DFT results

Ru2RhCo (P2/m), on the lattice of Ru2RhPt | LDA | density of states within about 0.2 eV of the Fermi energy: 1.335 states/eV per atom | average Fermi velocity: 4.070 10⁵ m/s | max. atomic spin moment m_s: 0.047 Bohr magnetons